With transition-state theory on r2SCAN+rVV10, we obtain for the reaction C2H5* + H* → C2H6(g) (recombinative desorption) at two bonded surface atoms (Ga-C2H5 and P-H) on (110) face of GaP, otherwise bare (calculated in a cell of 1.25 square nanometers) (remark: this method missed its lab check on barriers; a higher saddle may lie on the way) a log10 of the rate constant of crossing the barrier in s⁻¹ (400 °C) of 0.0, a log10 of the rate constant of crossing the barrier in s⁻¹ (550 °C) of 2.3 and a log10 of the rate constant of crossing the barrier in s⁻¹ (700 °C) of 3.9.
Calculations on Al on the Si site neighboring B on the Si site in β-trisilicon tetranitride (charge -1, spin 1/2, about Cs symmetry, nucleus: N with 1 B at 1.63 Å, 1 Si at 1.78 Å and 1 Al at 1.90 Å, with the most spin) with DD-PBE0 on HSE06 geometries yield an isotropic ¹⁴N hyperfine coupling a of 29.2 MHz, an axial ¹⁴N hyperfine coupling b (A∥ = a + 2b) of 38.0 MHz, a quadrupole coupling eQVzz/h of ¹⁴N of 4.27 MHz and a net spin on the atom (in its Voronoi cell) of 0.778 electrons.
With ωB97M-V//r2SCAN+rVV10, we obtain for aniline adsorbed on α-cristobalite SiO2(101) with 4.9 Cl per nm² (molecular adsorption, coverage 0.61 nm⁻²) (remark: not checked against measurements) an adsorption energy (negative if bound) of -0.47 eV.
With ωB97M-V//ωB97X-D3(BJ), we obtain for the bimolecular oxidative-addition reaction between RuCl2(CO)2(g) and H2O(g) producing RuH(OH)Cl2(CO)2(g) (remark: this method missed its lab check on transition metals' reaction enthalpies) a reaction enthalpy at 298 K of 93.9 kJ/mol, a Gibbs energy of reaction at 100 °C and 1 bar of 149.4 kJ/mol, a Gibbs energy of reaction at 200 °C and 1 bar of 164.0 kJ/mol, a Gibbs energy of reaction at 300 °C and 1 bar of 178.5 kJ/mol and a Gibbs energy of reaction at 400 °C and 1 bar of 192.7 kJ/mol.
With DFT-PBEsol, we obtain for the band of the C-C stretch of CH bonded to two C and Ru (the lower in wavenumber of 2 such; one mode per cell) at the reacting site after the step RuCp2 → Ru(C5H5)* + C5H5* on uncovered (110) face of molybdenum (cell covering 1.1 square nanometres) (remark: not checked against measurements; the product may have lower forms) an infrared intensity (per cell, field normal to the surface) of 2.6 km/mol.
With r2SCAN+rVV10, we obtain for an N atom (bonded to H and 2 C, and to Hf of the surface) of intact adsorbed HNEtMe on amorphous HfO2 bearing 6.7 OH groups per square nanometer (coverage 0.84 × 10¹⁴ cm⁻²) (remark: one small patch, and a learned potential made the glass) a bond length N-H of 1.02 Å, a shortest bond length N-C of 1.47 Å, a longest bond length N-C of 1.48 Å, a bond length N-Hf (to the surface) of 2.46 Å and a height above the adsorbate-free surface's top heavy atom of -1.1 Å.
Calculations on the removal of one surface atom as Ni(g) on initially bare NiSi(010) surface (Pnma, shortest axis b) at an adsorbed S coverage of 14.2 nm⁻² (simulation cell with a 1.13 nm² cross-section parallel to the surface) with rev-vdW-DF2//r2SCAN+rVV10 (remark: not checked against measurements; a rebuilt layer, which a real surface needn't reach; an upper bound; the starting surface has a lower form) yield a removal energy (at the easiest site found, with any ligands taken from the surface) of 5.37 eV.
With HSE06//r2SCAN+rVV10, we obtain for the reaction O(surface) + Br2(g) → 2 Br(surface) + 1/2 O2(g) on initially bare rutile SnO2(110), after replacing 1.6 O per nm² by 2 Br each (1.29 nm² cell) (remark: not checked against measurements; sensitive to the slab's thickness) a mean reaction energy (from zero up to this coverage) of -0.67 eV.